{"compound": "Zr2Fe3Ni4", "space_group": "C2/m, No. 12", "method": "r2SCAN", "m(Zr) [Bohr magnetons]": -0.28, "m(Ni) [Bohr magnetons]": 0.42}